Computed values

Calculations on an O atom (of a hydroxyl; neighbours Ga at 1.90 Å (which has 5 O), Zn at 1.95 Å (4 O), In at 2.65 Å (6 O); H at 1.002 Å; 1.0 Å from the defect) at interstitial H (charge -1; as a hydroxyl; nearest metals Ga at 2.4 Å, Ga at 2.5 Å, Zn at 2.5 Å, In at 2.7 Å and In at 2.7 Å) in a-In–Ga–Zn–O with cation ratio In:Ga:Zn = 3:2:1 with r2SCAN (remark: not checked against measurements; a learned potential made the glass; it may ionize in a larger cell; metals trap two of the electrons, and in HSE06 such forms are almost never as stable as charge +1; without the cell's charged background, about 0.2 eV higher per unit of positive charge; with the core hole its sign may differ) yield a ΔE<sub>B</sub>(O 1s, initial state) with respect to the pristine-film O average of 0.20 eV and an initial-state O 1s core-level binding energy shift relative to the same atom in the defect-free structure of 0.72 eV. With r2SCAN, we obtain for an O atom (bonded to 2 Ga and 2 Zn; 3.06 Å from the defect) at an O vacancy with one H 2.2 Å away (charge -1; as H on metal; the missing O was bonded to 2 Ga and 1 Zn; the metals nearest to the vacant site are Ga at 1.6 Å, Ga at 1.6 Å, Zn at 2.1 Å, Ga at 3.2 Å and Zn at 3.4 Å) in amorphous InGaZnO4 (cooled at 3 K/ps) (remark: not checked against measurements; a learned potential made the glass; metals trap two of the electrons, and in HSE06 such forms are almost never as stable as charge +1; without the cell's charged background, about 0.2 eV higher per unit of positive charge; with the core hole its sign may differ) a ΔE<sub>B</sub>(O 1s, initial state) with respect to the pristine-film O average of 0.06 eV and an initial-state O 1s core-level binding energy shift relative to the same atom in the defect-free structure of -0.33 eV. Calculations on an O atom (bonded to 1 In and 2 Ga; 3.57 Å from the defect) at interstitial H (charge +1; as a hydroxyl; nearest metals Ga at 2.5 Å, In at 2.6 Å, In at 2.8 Å, In at 2.8 Å and In at 3.1 Å) in a-In–Ga–Zn–O with cation ratio In:Ga:Zn = 2:3:1 with r2SCAN (remark: not checked against measurements; a learned potential made the glass; without the cell's charged background, about 0.2 eV higher per unit of positive charge; with the core hole its sign may differ) yield a ΔE<sub>B</sub>(O 1s, initial state) with respect to the pristine-film O average of -0.04 eV and an initial-state O 1s core-level binding energy shift relative to the same atom in the defect-free structure of 0.09 eV. Calculations on an O atom (bonded to 1 In and 3 Zn; 3.56 Å from the defect) at an O vacancy (charge 0; the missing O was bonded to 1 In, 1 Ga and 2 Zn; nearest metals Zn at 1.6 Å, Zn at 1.6 Å, In at 2.0 Å, Ga at 2.3 Å and Zn at 3.3 Å) in a-In–Ga–Zn–O with cation ratio In:Ga:Zn = 2:1:3 with r2SCAN (remark: not checked against measurements; a learned potential made the glass; with the core hole its sign may differ) yield a ΔE<sub>B</sub>(O 1s, initial state) with respect to the pristine-film O average of -0.05 eV and an initial-state O 1s core-level binding energy shift relative to the same atom in the defect-free structure of 0.08 eV. With r2SCAN, we obtain for an O atom (bonded to 4 In; 3.28 Å from the defect) at an O vacancy (charge 0; the missing O was bonded to 2 In and 2 Ga; nearest metals Ga at 1.5 Å, In at 1.8 Å, In at 2.2 Å, Ga at 2.5 Å and Ga at 3.7 Å) in amorphous In-Ga-O with In:Ga = 1:2 (remark: not checked against measurements; a learned potential made the glass; with the core hole its sign may differ) a ΔE<sub>B</sub>(O 1s, initial state) with respect to the pristine-film O average of 0.00 eV and an initial-state O 1s core-level binding energy shift relative to the same atom in the defect-free structure of 0.07 eV. With r2SCAN, we obtain for an O atom (bonded to 2 In and 1 Ga; 3.70 Å from the defect) at an O vacancy with one H 2.4 Å away (charge -1; as H on metal; the missing O was bonded to 1 In, 1 Ga and 2 Zn; the metals nearest to the vacant site are Zn at 1.5 Å, Zn at 1.6 Å, In at 2.0 Å, Ga at 3.0 Å and Ga at 3.6 Å) in amorphous In-Ga-Zn oxide (In:Ga:Zn = 1:1:2) (remark: not checked against measurements; a learned potential made the glass; it may ionize in a larger cell; metals trap two of the electrons, and in HSE06 such forms are almost never as stable as charge +1; includes a lasting rearrangement of the glass; without the cell's charged background, about 0.2 eV higher per unit of positive charge; with the core hole its sign may differ) a ΔE<sub>B</sub>(O 1s, initial state) with respect to the pristine-film O average of -0.02 eV and an initial-state O 1s core-level binding energy shift relative to the same atom in the defect-free structure of -0.13 eV. With r2SCAN, we obtain for an O atom (bonded to 2 Ga; 3.34 Å from the defect) at interstitial H (charge +1; as a hydroxyl; nearest metals Ga at 2.3 Å, Zn at 2.4 Å, Zn at 2.8 Å, Ga at 3.0 Å and Ga at 3.3 Å) in amorphous Ga-Zn oxide (Ga:Zn = 5:1) (remark: not checked against measurements; a learned potential made the glass; without the cell's charged background, about 0.2 eV higher per unit of positive charge; with the core hole its sign may differ) a ΔE<sub>B</sub>(O 1s, initial state) with respect to the pristine-film O average of -0.46 eV and an initial-state O 1s core-level binding energy shift relative to the same atom in the defect-free structure of 0.15 eV. With r2SCAN, we obtain for an O atom (bonded to 2 Ga and 1 Zn; 2.83 Å from the defect) at an O vacancy holding two H (charge +2; as one H on metal and a hydroxyl; the missing O was bonded to 2 Ga and 1 Zn; nearest metals Ga at 1.9 Å, Ga at 1.9 Å, Ga at 3.5 Å, Zn at 3.8 Å and Ga at 3.8 Å) in amorphous Ga-Zn-O with Ga:Zn = 1:1 (remark: not checked against measurements; a learned potential made the glass; includes a lasting rearrangement of the glass; without the cell's charged background, about 0.2 eV higher per unit of positive charge; with the core hole its sign may differ) a ΔE<sub>B</sub>(O 1s, initial state) with respect to the pristine-film O average of 0.38 eV and an initial-state O 1s core-level binding energy shift relative to the same atom in the defect-free structure of 0.14 eV. Calculations on an O atom (bonded to 2 In and 2 Zn; 3.10 Å from the defect) at interstitial H (charge -1; as a hydroxyl; nearest metals Zn at 2.5 Å, Zn at 2.6 Å, Zn at 2.6 Å, Zn at 2.7 Å and In at 2.7 Å) in amorphous In-Zn-O with In:Zn = 1:5 with r2SCAN (remark: not checked against measurements; a learned potential made the glass; it may ionize in a larger cell; metals trap two of the electrons, and in HSE06 such forms are almost never as stable as charge +1; includes a lasting rearrangement of the glass; without the cell's charged background, about 0.2 eV higher per unit of positive charge; with the core hole its sign may differ) yield a ΔE<sub>B</sub>(O 1s, initial state) with respect to the pristine-film O average of -0.32 eV and an initial-state O 1s core-level binding energy shift relative to the same atom in the defect-free structure of -0.28 eV. Calculations on an O atom (bonded to 1 In and 3 Zn; 3.14 Å from the defect) at an O vacancy holding two H (charge +2; as one H on metal and a hydroxyl; the missing O was bonded to 1 In and 3 Zn; nearest metals Zn at 1.7 Å, In at 1.9 Å, Zn at 2.2 Å, Zn at 2.7 Å and In at 3.3 Å) in amorphous In-Zn-O with In:Zn = 1:2 with r2SCAN (remark: not checked against measurements; a learned potential made the glass; without the cell's charged background, about 0.2 eV higher per unit of positive charge; with the core hole its sign may differ) yield a ΔE<sub>B</sub>(O 1s, initial state) with respect to the pristine-film O average of 0.22 eV and an initial-state O 1s core-level binding energy shift relative to the same atom in the defect-free structure of 0.13 eV. With r2SCAN, we obtain for an O atom (bonded to 2 Ga and 1 Zn; 3.02 Å from the defect) at interstitial H (charge +1; as a hydroxyl; nearest metals Ga at 2.4 Å, Ga at 2.5 Å, Zn at 2.5 Å, Ga at 2.6 Å and Ga at 3.4 Å) in amorphous Ga-Zn-O with Ga:Zn = 2:1 (remark: not checked against measurements; a learned potential made the glass; includes a lasting rearrangement of the glass; without the cell's charged background, about 0.2 eV higher per unit of positive charge; with the core hole its sign may differ) a ΔE<sub>B</sub>(O 1s, initial state) with respect to the pristine-film O average of -0.56 eV and an initial-state O 1s core-level binding energy shift relative to the same atom in the defect-free structure of -0.15 eV. With r2SCAN, we obtain for an O atom (bonded to 2 In and 1 Ga; 3.02 Å from the defect) at an O vacancy holding one H (charge -1; as H on metal; the missing O was bonded to 2 In and 1 Ga; nearest metals In at 1.9 Å, In at 2.0 Å, Ga at 2.8 Å, In at 3.4 Å and In at 3.4 Å) in amorphous In-Ga-O with In:Ga = 2:1 (remark: not checked against measurements; a learned potential made the glass; it may ionize in a larger cell; metals trap two of the electrons, and in HSE06 such forms are almost never as stable as charge +1; includes a lasting rearrangement of the glass; without the cell's charged background, about 0.2 eV higher per unit of positive charge; with the core hole its sign may differ) a ΔE<sub>B</sub>(O 1s, initial state) with respect to the pristine-film O average of -0.33 eV and an initial-state O 1s core-level binding energy shift relative to the same atom in the defect-free structure of 0.12 eV.